{"formula": "monoclinic ZrSnPtSe4S2", "sg": "#8", "xc": "MS1", "remark": "doubtful: it includes the strain energy of another functional's geometry", "ΔHf [eV per atom]": -0.7}
{"formula": "Rb4Al3InBi4H4", "sg": "P3m1", "xc": "PBEsol", "ΔHf [eV per atom]": -0.2}
{"formula": "monoclinic CaSe2O5", "sg": "#15", "xc": "r2SCAN+D3(BJ)", "ΔHf [eV per atom]": -1.6}
{"formula": "Ag2In3Sn2", "sg": "C2/m", "xc": "SG4", "remark": "doubtful: it includes the strain energy of another functional's geometry", "ΔHf [eV per atom]": 0.0}
{"formula": "orthorhombic ordered CdS0.25Se0.75", "sg": "#38", "xc": "LAK", "remark": "doubtful: it includes the strain energy of another functional's geometry", "ΔHf [eV per atom]": -0.8}
{"formula": "monoclinic Sr2ZnNP", "sg": "#11", "xc": "PET-OMAD-S (machine-learned potential)", "ΔHf [eV per atom]": -0.9}
{"formula": "rhombohedral Ti3TaNb3C7", "sg": "#160", "xc": "r2SCAN", "ΔHf [eV per atom]": -0.9}
{"formula": "HfSnS2Te2", "sg": "P2/m", "xc": "r2SCAN+rVV10", "remark": "doubtful: it includes the strain energy of another functional's geometry", "ΔHf [eV per atom]": -0.8}
{"formula": "tetragonal LaIr2SnSb", "sg": "#129", "xc": "MACE-MPA-0 (machine-learned potential)", "ΔHf [eV per atom]": -0.7}
{"formula": "monoclinic SnGeSi7C3", "sg": "#8", "xc": "PET-OMat-S (machine-learned potential)", "ΔHf [eV per atom]": 0.4}
{"formula": "Ti3Ir2In3", "sg": "P-62m", "xc": "HSE06", "remark": "doubtful: it includes the strain energy of another functional's geometry", "ΔHf [eV per atom]": -0.7}
{"formula": "PrFe2Si2", "sg": "I4/mmm", "xc": "r2SCAN", "remark": "doubtful: it relaxed to a cell whose proportions differ from the given one's by over 8%", "ΔHf [eV per atom]": -0.5}